DFT results

hybrid DFT (HSE06) run on wadsleyite (Mg2SiO4) (space group Imma, orthorhombic) finished: formation energy per atom = -2.89 eV per atom [experimental value: formation enthalpy = -2142 kJ/mol, or -3.1715 eV/atom (β, 298 K)]
DFT-PBEsol run on orthorhombic WAlO4 (space group Pmmm, orthorhombic) finished: formation energy per atom = -2.37 eV per atom
DFT (LDA) run on RhNi3Si2 (space group Pmc21) (remark: doubtful: it includes the strain energy of another functional's geometry) finished: formation energy per atom = -0.69 eV per atom
PET-OMAD-S (machine-learned potential) run on tetragonal HfZr6N7 (space group I4/mmm, tetragonal) finished: formation energy per atom = -1.97 eV per atom
DFT (LDA) run on rhombohedral CaTl2PbBr6 (space group R3, rhombohedral) (remark: doubtful: it includes the strain energy of another functional's geometry) finished: formation energy per atom = -1.39 eV per atom
PET-OMat-S (machine-learned potential) run on tetragonal ordered Pb5MgTe2.5Se3S0.5 (space group I4mm, tetragonal) finished: formation energy per atom = -0.53 eV per atom
DFT-PBEsol run on cubic V4PdAu3Ni16 (space group P-43m, cubic) finished: formation energy per atom = -0.09 eV per atom
PET-OMat-S (machine-learned potential) run on triclinic La4BiSb2Te (space group P-1, triclinic) finished: formation energy per atom = -1.32 eV per atom
DFT (r2SCAN) run on monoclinic Fe2Co3PdPt (space group Cm, monoclinic) (remark: doubtful: it includes the strain energy of another functional's geometry) finished: formation energy per atom = -0.04 eV per atom
PET-OMAD-S (machine-learned potential) run on hexagonal MgTi2C (space group P6_3/mmc, hexagonal) finished: formation energy per atom = -0.53 eV per atom
SevenNet-0 (machine-learned potential) run on tetragonal PuOI (space group P4/nmm, tetragonal) (remark: doubtful: it includes the strain energy of another functional's geometry) finished: formation energy per atom = -2.39 eV per atom
BEEF-vdW run on tetragonal Ni2AuIn2 (space group P4/mbm, tetragonal) (remark: doubtful: it includes the strain energy of another functional's geometry) finished: formation energy per atom = -0.09 eV per atom
vdW-DF2 run on V4Mo5 (space group C2/m) finished: formation energy per atom = -0.12 eV per atom
HSE06+D3(BJ) run on trigonal NiTeS (space group P3m1, trigonal) (remark: doubtful: it includes the strain energy of another functional's geometry) finished: formation energy per atom = -0.37 eV per atom
rev-vdW-DF2 run on HfTi2Te6 (space group P-31m) (remark: doubtful: it includes the strain energy of another functional's geometry) finished: formation energy per atom = -0.75 eV per atom
DFT-PBEsol run on Ti6N5 (space group C2/m) finished: formation energy per atom = -1.86 eV per atom